## low-density a-InGaZnO<sub>4</sub> model with ρ = 5.24 g·cm⁻³, O atom (bonded to 1 In and 2 Ga; 3.14 Å from the defect) at an O vacancy holding one H (charge -1; as H on metal; the missing O was bonded to 1 Ga and 2 Zn; nearest metals Zn at 1.6 Å, Ga at 1.7 Å, Zn at 2.1 Å, Zn at 2.8 Å and Zn at 3.7 Å)
LAK on r2SCAN geometries results
remark: such values missed their lab check; a learned potential made the glass; it may ionize in a larger cell; metals trap two of the electrons, and in HSE06 such forms are almost never as stable as charge +1
¹⁷O C_Q: 4.94 MHz